{"formula": "initially clean GaAs(110) after adsorption of 11.8 Br atoms per nm²", "case": "removal of one surface atom as GaBr3(g), 1.35 nm² cell", "xc": "HSE06//r2SCAN+rVV10", "remark": "not checked against measurements; a rebuilt layer, which a real surface needn't reach; an upper bound", "energy required for removal at the least strongly held site found, any ligands being taken from the surface [eV]": 0.22}
{"formula": "hexagonal GaN", "case": "manganese–hydrogen complex (Mn_Ga–H_i), net spin 3 μB at charge +2 and 4 μB at charge +1", "xc": "DFT-r2SCAN", "remark": "the pair isn't bound at some charges; from an extrapolated curve; such values missed their lab check", "reorganization energy in charge state +2, from the optimized geometry of charge state +1 [eV]": 0.54, "Huang–Rhys factor in charge state +2, starting from the geometry of charge state +1": 12}
{"formula": "N-terminated (10-11) surface of epsilon-phase TaN containing one As-on-Ta point defect at a depth of 0.9 Å", "case": "As relaxes off the site", "xc": "BEEF-vdW on rescaled rev-vdW-DF2 geometries", "remark": "the same calculation in rev-vdW-DF2 missed its lab check on pure metals; metastable, as a structure with a displaced host atom lies lower", "energy change on replacing one tantalum atom with arsenic drawn from gaseous AsH3 less 3/2 H2, the removed atom going to solid tantalum [eV]": 1.41, "segregation energy relative to the equivalent site 3.3 Å below the surface (negative if this site is favored) [eV]": -2.21}
{"formula": "bixbyite In2O3", "case": "interstitial vanadium, in the lowest form on its migration path", "xc": "DFT-PBEsol", "remark": "a doubtful electronic state; not checked against measurements", "relaxation volume in charge state +3 with the Fermi level at the valence band maximum [Å^3]": 17.2, "relaxation volume in charge state +3 with the Fermi level at the conduction band minimum [Å^3]": 33.2}
{"formula": "gas-phase ligand exchange between MoOF4 and Al(C2H5)3 to form MoO(C2H5)F3 and Al(C2H5)2F", "xc": "ωB97X-D3(BJ)", "Mo-C distance (new bond, first product) [Å]": 2.11, "Mayer bond order between the newly bonded Mo and C atoms in the first product": 1.04, "q_Mo (Hirshfeld, product 1) [e]": 1.02, "new Al–F bond length in the second product [Å]": 1.67, "Al-F Mayer BO (bond formed, product 2)": 1.06, "charge on the aluminum centre in the second product by Hirshfeld partitioning [e]": 0.63}
{"formula": "unterminated 4H-SiC(11-20) surface", "case": "surface C atom (bonded to H and 3 Si; level with the adsorbate-free surface's top heavy atom) beside reacted H2S (split into SH (on Si) and H (on C)), coverage 0.93 per nm²", "xc": "PBEsol ΔSCF on r2SCAN+rVV10 geometries", "remark": "its lab check passed, but had no case like this; other products may be lower", "C 1s core-level binding energy (CLBE, from the surface's pre-adsorption vacuum level, aligned to one measured peak) [eV]": 288.74, "carbon 1s core-electron binding energy shift (ΔCEBE) from the same level in the substrate [eV]": 0.64}
{"formula": "Si(100)-(2×1), with one Cl on each dimer atom", "case": "one impact of a neutral 50 eV Ar atom, incident at 55° from the normal, on a line that passes 0.91 Å from Cl 1.9 Å above the top and 1.65 Å from Si 1.2 Å below the top, slab at 0 K", "xc": "r2SCAN+rVV10 on r2SCAN geometries", "remark": "not checked against measurements; a longer run might end differently; one trajectory, not a mean", "residual energy change ΔE (relaxed slab and departed species at rest minus unperturbed slab and free projectile) [eV]": 4.22}
{"formula": "Cr at the Rh Σ11 (113) symmetric tilt GB with [1-10] tilt axis (fcc)", "case": "substituting on the most open Rh site, one solute atom per 0.84 nm²", "xc": "DFT-r2SCAN", "remark": "this method missed its lab check", "energy change on moving the solute from a substitutional site in bulk Rh to the segregation site [eV]": 0.11}
{"formula": "monoclinic ZrO2", "sg": "P21/c", "case": "Fe on Zr's site, net spin 4 μB at charge 0 and 5 μB at charge -1", "xc": "HISS", "remark": "the spin is unsure; the host also self-traps holes; such values missed their lab check", "vertical photoionization energy for hole emission from charge state 0 [eV]": 2.25}
{"formula": "interstitial H in amorphous In-Hf oxide (In:Hf = 5:1)", "case": "charge -1, with H bonded to In at 1.97 Å, In at 2.03 Å, and 2.55 Å from the nearest O", "xc": "DFT-r2SCAN", "remark": "a learned potential made the glass; this method's wavenumbers just missed their lab check", "largest harmonic wavenumber of the hydrogen vibrations [cm⁻¹]": 1101, "H Bader charge [e]": -0.49}
{"formula": "reactant adduct in the vapor-phase protolysis step TaI5 + PH3 → Ta(PH2)I4 + HI", "case": "singlet", "xc": "ωB97M-V//ωB97X-D3(BJ)", "remark": "not checked against measurements", "ΔH(298 K) relative to separated reactants [kJ mol⁻¹]": -72.3}
{"formula": "HfSiO4", "sg": "I41/amd", "case": "sulfur–vacancy complex (SO–VO), in the lowest form on its migration path", "xc": "DD-r2SCAN", "remark": "not checked against measurements", "relaxation volume in charge state 0 [Å^3]": 7.0}